Simulation summary

- LiCl·H2O in Imma, ion: Li, by: vacancy, directions: 3: r2SCAN (on a learned potential's structures, which DFT didn't relax again where its forces were small, with any size correction from that potential's own relaxations) migration barrier for Li by vacancies in all three directions 0.17 eV
- Li5O2F in Imm2, ion: Li, by: vacancy, directions: 3: r2SCAN (on a learned potential's structures, which DFT didn't relax again where its forces were small, with any size correction from that potential's own relaxations) migration barrier for Li by vacancies in all three directions 0.31 eV